First-principles data

amorphous InGaZnO<sub>4</sub> (a-InGaZnO<sub>4</sub>), O atom (neighbours Zn at 1.94 Å (which has 4 O), In at 2.07 Å (6 O), In at 2.18 Å (6 O), In at 2.34 Å (6 O); 3.59 Å from the defect) at an O vacancy (charge +2; the missing O was bonded to 2 Ga and 1 Zn; nearest metals Zn at 1.9 Å, Ga at 2.1 Å, Ga at 2.7 Å, In at 3.6 Å and Ga at 3.8 Å) by DFT (r2SCAN) (remark: not checked against measurements; a learned potential made the glass; includes a lasting rearrangement of the glass; without the cell's charged background, about 0.2 eV higher per unit of positive charge; with the core hole its sign may differ) -> initial-state O 1s binding-energy shift (relative to its element's mean in the defect-free film) -0.43 eV, initial-state O 1s binding-energy shift (relative to the same atom without the defect) -0.73 eV